Simulation summary

r²SCAN gives SrCaCd2Pb2 (space group P3m1) a bulk resistivity times mean free path along the axis where the product is largest of 252 ×10⁻¹⁶ Ω m². r²SCAN gives ZrFePt2 (space group P4/mmm) a bulk resistivity times mean free path along the axis where the product is largest of 18.0 ×10⁻¹⁶ Ω m² and a current spin polarisation P of -34 %. r²SCAN predicts that La2Fe2Ge2N (space group C2/m) has a bulk resistivity times mean free path along the axis where the product is largest of 54.3 ×10⁻¹⁶ Ω m². r²SCAN gives CrCo3Ni12 (space group P4/mmm) a bulk resistivity times mean free path along the axis where the product is largest of 17.5 ×10⁻¹⁶ Ω m² and a current spin polarisation P of 23 %. r²SCAN gives Hf4CoCuP2 (space group Pm) a bulk resistivity times mean free path along the axis where the product is largest of 62.6 ×10⁻¹⁶ Ω m². r²SCAN predicts that CaVNiP2 (space group I-4m2) has a bulk resistivity times mean free path along the axis where the product is largest of 33.8 ×10⁻¹⁶ Ω m² and a current spin polarisation P of 86 %. r²SCAN gives Pt9ZnSn2 (space group P4/mmm) a bulk resistivity times mean free path along the axis where the product is largest of 31.6 ×10⁻¹⁶ Ω m². r²SCAN predicts that CrRh4Zn3 (space group P4/mmm) has a bulk resistivity times mean free path along the axis where the product is largest of 15.2 ×10⁻¹⁶ Ω m². r²SCAN predicts that Sr2CuAu (space group P21/m) has a bulk resistivity times mean free path along the axis where the product is largest of 27.0 ×10⁻¹⁶ Ω m². r²SCAN gives Ga4Al5 (space group Cmmm) a bulk resistivity times mean free path along the axis where the product is largest of 8.33 ×10⁻¹⁶ Ω m². r²SCAN predicts that Rh2In3 (space group Immm) has a bulk resistivity times mean free path along the axis where the product is largest of 19.7 ×10⁻¹⁶ Ω m². r²SCAN gives ScCr2GeS6 (space group R3) a bulk resistivity times mean free path along the axis where the product is largest of 112 ×10⁻¹⁶ Ω m² and a current spin polarisation P of -22 %.